First-principles data

| crystal | case | functional | remark | result |
|---|---|---|---|---|
| non-crystalline InGaZnO4 | In atom (bonded to 5 O at 2.04 to 2.33 Å), no defects, quench #3 | r2SCAN with semicore states | such values missed their lab check, which had only other elements; a learned potential made the glass; the sign means little, as η is near 1 | ¹¹⁵In C_Q 235 MHz |
| amorphous In-Ga-Zn oxide (In:Ga:Zn = 5:1:6) | In atom (bonded to 5 O; 3.75 Å from the defect) at an O vacancy holding two H (charge +2; as one H on metal and a hydroxyl; the missing O was bonded to 1 In, 1 Ga and 1 Zn; nearest metals Zn at 1.7 Å, Ga at 2.0 Å, In at 2.8 Å, Zn at 3.3 Å and Zn at 3.3 Å) | LAK on r2SCAN geometries | such values missed their lab check, which had only other elements; a learned potential made the glass | ¹¹⁵In C_Q -221 MHz |
| amorphous In-Zn mixed oxide with a molar In-to-Zn ratio of 1:1 | In atom (bonded to 5 O and 1 H; to 5 O without the defect; 2.36 Å from the defect) at an O vacancy holding one H (charge +1; as H on metal; the missing O was bonded to 4 In; nearest metals In at 2.1 Å, In at 2.2 Å, In at 2.2 Å, In at 2.4 Å and Zn at 3.5 Å) | r2SCAN meta-GGA | such values missed their lab check, which had only other elements; a learned potential made the glass | ¹¹⁵In C_Q 159 MHz; ηQ 0.48 |
| amorphous In-Ga-Zn oxide (In:Ga:Zn = 10:1:1) | In atom (bonded to 5 O; 3.79 Å from the defect) at an O vacancy (charge +2; the missing O was bonded to 4 In; nearest metals In at 2.1 Å, In at 2.3 Å, In at 2.7 Å, In at 2.9 Å and In at 3.2 Å) | HSE06 on r2SCAN geometries | such values missed their lab check, which had only other elements; a learned potential made the glass | ¹¹⁵In C_Q 330 MHz |
| amorphous indium gallium zinc oxide with an atomic ratio of In:Ga:Zn = 4:2:3 | In atom (bonded to 5 O; to 6 O without the defect; 2.13 Å from the defect) at an O vacancy holding one H (charge -1; as H on metal; the missing O was bonded to 1 In, 1 Ga and 2 Zn; nearest metals In at 1.4 Å, In at 2.1 Å, In at 2.1 Å, Zn at 3.0 Å and Ga at 3.4 Å) | r2SCAN meta-GGA | such values missed their lab check, which had only other elements; a learned potential made the glass; metals trap two of the electrons, and in HSE06 such forms are almost never as stable as charge +1; the sign means little, as η is near 1 | ¹¹⁵In C_Q 255 MHz; ηQ 0.94 |
| amorphous indium gallium zinc oxide with an atomic ratio of In:Ga:Zn = 3:1:2 | In atom (bonded to 5 O at 2.08 to 2.25 Å), no defects, quench #1 | HSE06 on r2SCAN geometries | such values missed their lab check, which had only other elements; a learned potential made the glass | ¹¹⁵In C_Q -141 MHz |
| amorphous indium gallium zinc oxide with an atomic ratio of In:Ga:Zn = 2:1:1 | In atom (bonded to 5 O; 3.93 Å from the defect) at an O vacancy (charge 0; the missing O was bonded to 1 In, 1 Ga and 1 Zn; nearest metals Ga at 1.5 Å, In at 1.9 Å, Zn at 2.5 Å, Ga at 3.4 Å and Zn at 3.5 Å) | r2SCAN meta-GGA | such values missed their lab check, which had only other elements; a learned potential made the glass | ¹¹⁵In C_Q -340 MHz; ηQ 0.21 |
| amorphous indium gallium zinc oxide with an atomic ratio of In:Ga:Zn = 2:2:1 | In atom (bonded to 6 O at 2.07 to 2.34 Å), no defects, quench #1 | r2SCAN with semicore states | such values missed their lab check, which had only other elements; a learned potential made the glass; the sign means little, as η is near 1 | ¹¹⁵In C_Q -179 MHz |